{"compound": "Ag2ZnGeS4", "space_group": "Pmn21", "method": "r²SCAN", "Fröhlich coupling constant α for electrons": 0.414, "Eb (electron polaron) [meV]": 14, "m*_pol (electron) [m0]": 0.21, "Fröhlich polaron coupling constant for holes": 0.933, "polaronic binding energy of a hole [meV]": 33, "averaged LO-phonon energy ELO [meV]": 34}
{"compound": "Cu3SbSe4", "space_group": "I-42m", "system": "mobile holes (h⁺)", "method": "r²SCAN+SOC", "remark": "The undoped crystal's own electrons and holes change the coefficient by 10 μV/K or more up to 10²¹ per cm³ at 300 K, up to 10²¹ at 600 K and up to 10²¹ at 900 K, and the second set's often at heavier doping and lower temperature too. Those values hang on the overlap, and on giving electrons and holes the same relaxation time. r2SCAN can close a real gap. HSE06 gives these bands no gap", "peak relaxation-time-normalized power factor at 300 K [×10¹⁰ W/(m K² s)]": 4.3, "peak relaxation-time-normalized power factor at 600 K [×10¹⁰ W/(m K² s)]": 15, "peak relaxation-time-normalized power factor at 900 K [×10¹⁰ W/(m K² s)]": 27}
{"compound": "Sr3Cu2O5", "space_group": "Immm", "system": "at 300 K", "method": "r²SCAN", "100 × F_cubic/F_harmonic at classical thermal displacements": 16, "percentage contribution of four-phonon processes to the scattering of heat-carrying phonons": 5, "tunnelling contribution as a percentage of thermal conductivity": 5}
{"compound": "BaWO4", "space_group": "P21/c", "system": "at 600 K", "method": "r²SCAN", "100 × F_cubic/F_harmonic at classical thermal displacements": 20, "percentage contribution of four-phonon processes to the scattering of heat-carrying phonons": 20, "tunnelling contribution as a percentage of thermal conductivity": 59}